Computed values

| compound | space group | system | functional | remark | result |
|---|---|---|---|---|---|
| B2 Ni1 W2 | Immm | - | HSE06 with spin–orbit coupling | - | intrinsic Seebeck coefficient along the a axis at room temperature 21 μV/K; intrinsic Seebeck coefficient along the a axis at 600 K 38 μV/K; intrinsic Seebeck coefficient along the a axis at 900 K 41 μV/K; b-axis Seebeck coefficient αb (undoped, T = 300 K) -16 μV/K; b-axis Seebeck coefficient αb (undoped, T = 600 K) -6 μV/K; b-axis Seebeck coefficient αb (undoped, T = 900 K) 18 μV/K |
| wurtzite AlP | P63mc | - | DFT (r2SCAN) | - | average on-site IFC (Al) 179 N/m; average on-site IFC (P) 198 N/m |
| As1 Ni1 O4 | I41md | - | r²SCAN+U | - | total magnetic moment per atom 0.17 μ_B/atom |
| SrB6 | Pm-3m | - | DFT (r2SCAN) | - | average vibrational frequency of the strontium atoms 122 1/cm; average vibrational frequency of the boron atoms 696 1/cm |
| As4 Ge1 S8 | F-43m | - | r²SCAN+rVV10 | - | dω/dP of the highest-frequency phonon 7.2 cm-1/GPa; −∂ln ν/∂ln V for the topmost phonon mode 0.89; min. Grüneisen γ (modes ≥ 50 cm-1) 0.14; K0 46 GPa |
| Cu5 S4 Sc1 | Immm | - | DFT (r2SCAN) | has imaginary modes | largest imaginary phonon frequency -113 1/cm; upper limit of the phonon spectrum 337 1/cm |
| spinel HgIn2S4 | - | free holes | HSE06 with spin–orbit coupling | - | maximum S²σ/τ at room temperature 37 ×10¹⁰ W/(m K² s); maximum S²σ/τ at 600 K 47 ×10¹⁰ W/(m K² s); maximum S²σ/τ at 900 K 58 ×10¹⁰ W/(m K² s) |
| B1 F3 Na2 O4 S1 | P-1 | - | DFT (r2SCAN) | - | static dielectric constant κ 4.8 |